Computed values

Q: What does HSE06 ΔSCF on r2SCAN geometries give for the O atom (of those within 4 Å) whose 1s level changes most at an O vacancy holding one H (charge -1; with two electrons trapped on metals) in amorphous InZnO_x (In/Zn = 1/1) (remark: not checked against measurements; a learned potential made the glass; without the cell's charged background, about 0.2 eV higher per unit of positive charge; most sites may ionize in a larger cell; some sites aren't minima in HSE06; most sites are probably less stable than at charge +1)?
A: The average O 1s binding energy shift of 18 sites with respect to the O average in the defect-free film is -0.37 eV, the O 1s binding energy minus its mean over O atoms in the defect-free film, lowest of 18 sites is -1.53 eV, the O 1s core-level binding energy shift relative to the O average in the defect-free film (maximum over 18 sites) is 0.32 eV, the mean O 1s binding-energy shift of the 8 sites coordinated by 2 In and 2 Zn, referenced to the mean for O in the defect-free film is -0.36 eV, the mean O 1s binding-energy shift of the 3 sites coordinated by 3 In and 1 Zn, referenced to the mean for O in the defect-free film is -0.10 eV and the mean O 1s binding-energy shift of the 4 sites coordinated by 1 In and 3 Zn, referenced to the mean for O in the defect-free film is -0.56 eV.

Q: What does HSE06 ΔSCF give for an O atom (bonded to 2 Si at 1.62 to 1.66 Å with an angle of 135°; 3.5 Å from the defect's centre; 0.5 Å into the amorphous SiO2 from the interface) at a Si dangling bond (backed by three Si, a centre of the Pb family) (charge -1; 0.7 Å into the Si from the interface) in a stack of SiO2/Si(111) interface (remark: atoms' shifts narrowly missed their lab check; one small model of the interface)?
A: The O 1s core-electron binding energy shift (ΔCEBE), zeroed at the interior average of the amorphous SiO2 film without the defect is -1.56 eV.

Task: estimate the r2SCAN ΔSCF result for the O atom (of those within 4 Å) whose 1s level changes most at an O vacancy holding two H (charge 0) in amorphous In-Ga-Zn oxide (In:Ga:Zn = 2:1:3) (remark: not checked against measurements; a learned potential made the glass).
Answer: average O 1s binding energy shift of 7 sites with respect to the O average in the defect-free film -0.02 eV, O 1s binding energy minus its mean over O atoms in the defect-free film, lowest of 7 sites -0.42 eV, O 1s core-level binding energy shift relative to the O average in the defect-free film (maximum over 7 sites) 0.41 eV and O 1s binding energy shift scatter (1σ, 7 sites) 0.34 eV

Task: estimate the RPBE ΔSCF on r2SCAN+rVV10 geometries result for an O atom (bonded to C and Ge, and to Cu of the surface; O-C 1.43 Å, O-Ge 1.87 Å, O-surface Cu 2.04 Å) of intact adsorbed Ge(OMe)4 on bare Cu(111) (coverage 1.14 per nm²) (remark: not checked against measurements; at best metastable, as a reacted form is lower).
Answer: core-level O 1s binding-energy shift (relative to O bonded to C and Ge in gaseous Ge(OMe)4, after adding the adsorbate-free surface's work function) -2.00 eV

Q: What does PBEsol ΔSCF on HSE06 geometries give for an O atom (bonded to 2 Si at 1.64 to 1.66 Å with an angle of 163°; 3.5 Å from the defect's centre; 1.0 Å into the amorphous SiO2 from the interface at the Si face (0001) of 4H-SiC) at an O vacancy with added F (charge +1; 0.9 Å into the amorphous SiO2 from the interface at the Si face (0001) of 4H-SiC) in a stack of SiO2 on the polar planes of SiC (4H polytype) (remark: atoms' shifts narrowly missed their lab check; one small model of the interface)?
A: The O 1s core-electron binding energy shift (ΔCEBE), zeroed at the interior average of the amorphous SiO2 film without the defect is -0.12 eV, the oxygen 1s chemical shift excluding final-state screening, referred to the average photoemission line inside the amorphous SiO2 film without the defect is 0.63 eV and the O 1s binding energy shift arising from final-state effects, relative to the average line inside the amorphous SiO2 in the absence of the defect is -0.75 eV.

Task: estimate the HSE06 ΔSCF on r2SCAN+rVV10 geometries result for an O atom (bonded to H and C, and to Si of the surface) of intact adsorbed MeOH on clean Si(111)-(2×2) adatom–rest-atom surface (coverage 0.65 × 10¹⁴ cm⁻²) (remark: not checked against measurements; the real surface's full reconstruction is left out; less sure, as electrons probably drifted into a level that the hole pulls down).
Answer: O 1s XPS chemical shift referenced to gaseous methanol (O bonded to H and C) 0.80 eV

Q: What does PBEsol ΔSCF on r2SCAN+rVV10 geometries give for a surface O atom (bonded to H and 2 La; accepting an H bond from N; 0.1 Å above the adsorbate-free surface's top heavy atom) beside intact adsorbed aniline on hydroxylated hexagonal La2O3(0001) surface at a coverage of 10.0 OH nm⁻² (coverage 0.83 × 10¹⁴ cm⁻²) (remark: its lab check passed, but had no case like this; one of several forms of this termination; the surface is metastable, as it has a lower form; the substrate's O line converged slowly; a bond of the surface opens; a little less sure, as it converged slowly)?
A: The O 1s CLS relative to the substrate component is 2.23 eV.

Task: estimate the r2SCAN ΔSCF on r2SCAN+rVV10 geometries result for an O atom (in C2H5O; bonded to C, and to Ga of the surface; accepting an H bond from O) of the adsorbed product of the step OH* + EtOH → OEt* + H2O on hydroxylated β-Ga2O3(010) (5.8 terminal OH/nm², 5.8 bridging OH/nm²) (coverage 0.73 × 10¹⁴ cm⁻²) (remark: not checked against measurements; the product may have lower forms).
Answer: O 1s core-level binding-energy shift from O bonded to H and C in ethanol vapor -2.71 eV, initial-state part of the O 1s shift (relative to O bonded to H and C in gaseous EtOH) -0.24 eV and final-state (screening) part of the O 1s shift (relative to O bonded to H and C in gaseous EtOH) -2.47 eV

Task: estimate the HSE06 ΔSCF result for an O atom (bonded to 1 Si at 1.67 Å and 2 Hf at 2.12 to 2.31 Å; 5.3 Å from the defect's centre; 0.5 Å into the monoclinic HfO2 from the interface) at an O vacancy (charge 0; 1.9 Å into the amorphous SiO2 from the interface) in a stack of HfO2 (monoclinic, (001) orientation) on SiO2 (amorphous) (remark: atoms' shifts narrowly missed their lab check; one small model of the interface).
Answer: defect-induced shift in the O 1s binding energy of the same atom -0.05 eV

Task: estimate the HSE06 ΔSCF result for an O atom (bonded to 1 H at 1.01 Å, 1 Zn at 2.02 Å and 2 In at 2.12 to 2.41 Å; bonded to the added H; 6.6 Å into the amorphous In3GaZn2O8 from the other interface) at Sn on In's site with added H (charge +2; 7.1 Å into the amorphous In3GaZn2O8 from the interface) in a stack of amorphous In3GaZn2O8 capped with amorphous Al2O3 (remark: atoms' shifts narrowly missed their lab check; one small model of the interface).
Answer: O 1s core-electron binding energy shift (ΔCEBE), zeroed at the interior average of the amorphous In3GaZn2O8 film without the defect 1.99 eV

Q: What does r2SCAN ΔSCF give for an O atom (neighbours Ga at 1.81 Å (which has 4 O), In at 2.08 Å (5 O), In at 2.26 Å (5 O); 2.54 Å from the defect) at an O vacancy (charge 0; the missing O was bonded to 2 In and 1 Ga; nearest metals Ga at 1.5 Å, In at 1.8 Å, In at 2.3 Å, Ga at 3.4 Å and Ga at 3.4 Å) in amorphous InGaO_x (In/Ga = 1/2) (remark: not checked against measurements; a learned potential made the glass)?
A: The oxygen 1s core-level binding energy minus its mean value in the film without defects is -0.45 eV.

Task: estimate the r2SCAN ΔSCF on HSE06 geometries result for an O atom (bonded to 3 Si at 1.76 to 1.87 Å; 2.6 Å from the defect's centre; 1.6 Å into the Si0.5Ge0.5 from the interface) at interstitial H (charge +1; 0.4 Å into the amorphous SiO2 from the interface) in a stack of SiO2 on the (001) surface of Si0.5Ge0.5 constrained in plane to the silicon lattice (remark: atoms' shifts narrowly missed their lab check; one small model of the interface; the alloy is an ordered stand-in; includes a wider rearrangement of the stack; a final state kept from drawing electrons into an empty level; includes this model's interface dipole).
Answer: O 1s core-electron binding energy shift (ΔCEBE), zeroed at the interior average of the amorphous SiO2 film without the defect 0.45 eV